Computed values

Q: What does PBE0 give for CuNb2O6 [C2/m] (remark: not the ground state)?
A: The magnetic moment is 0.11 μB/atom.

Task: estimate the rVV10 result for C18H4F4N4Se4 [No. 2] (constrained to the C18H4F4N4S4 lattice).
Answer: m_h* (harmonic average over directions) 1.891 m₀

Q: What does r²SCAN give for ScHfTaO6 [No. 163] (ε_biax = -0.75% in the (0001) plane)?
A: The cell volume per atom is 12.0 Å³ per atom.

Q: What does HSE give for KVHFBr2 [No. 47] (constrained to the KVHFCl2 lattice)?
A: The theoretical band gap is 0.00 eV.

Q: What does HSE give for Cu4In3Sn3Sb2 [No. 160]?
A: The cell volume per atom is 22.2 Å³ per atom.

Task: estimate the HSE06+D3(BJ) result for C2H8IN [No. 12] (P = 3 GPa) (remark: doubtful).
Answer: m_e* 0.66 m₀

Task: estimate the GGA-PBEsol result for TiBi2RuO6 [No. 146].
Answer: theoretical min. direct gap 0.653 eV

Task: estimate the r²SCAN result for CrNi6Sb [No. 123] (uniaxial strain ∥ [110]: +1.6%).
Answer: D(E) averaged from about 0.2 eV below to about 0.2 eV above E_F 0.941 states/eV per atom, spin polarisation of the electronic states near the Fermi level 35.50 % and largest local spin magnetic moment μ_spin 2.624 Bohr magnetons

Task: estimate the WC result for Sc3CoIn [P63/mmc] (remark: doubtful: it includes the strain energy of another functional's geometry).
Answer: heat of formation -0.37 eV per atom

Q: What does DFT-LDA give for BaGaO3 [No. 221]?
A: The D(E) averaged from about 0.2 eV below to about 0.2 eV above E_F is 1.100 states/eV per atom, the Hill-averaged shear modulus G_H is 50.05 GPa, the polycrystalline Young's modulus (Hill) is 135.4 GPa, the elastic stiffness c11 is 239.4 GPa, the elastic stiffness c12 is 110.0 GPa and the elastic stiffness c44 is 42.10 GPa.

Q: What does PET-OMat-S (machine-learned potential) give for Li14P2N6O3 [No. 147] (ε_biax = +1.2% in the (0001) plane)?
A: The strain energy per atom is 1.508 meV atom⁻¹ and the average in-plane stress (σ_xx + σ_yy)/2 (tensile > 0) is 2.150 GPa.

Task: estimate the r2SCAN+rVV10 result for MoPt2S6 [No. 12].
Answer: heat of formation -0.52 eV per atom

Q: What does GGA-PBEsol give for CrFeSi2 [No. 225]?
A: The softest optical mode frequency at q = 0 (negative if unstable) is 174.5 cm-1.

Q: What does DFT-LDA give for ScO2 [No. 12]?
A: The heat of formation is -3.35 eV per atom.

Task: estimate the r2SCAN+D3(BJ) result for C10H6Ga2F4N4 [No. 12] (uniaxially strained by +3% along [001], zero transverse strain).
Answer: mean nearest-neighbour distance 1.308 Å, shortest F nearest-neighbour distance 1.760 Å and longest center-to-vertex distance in the F coordination polyhedron 1.760 Å

Q: What does r²SCAN give for Ru3Sn4 [No. 166]?
A: The softest optical mode frequency at q = 0 (negative if unstable) is 87.21 cm-1.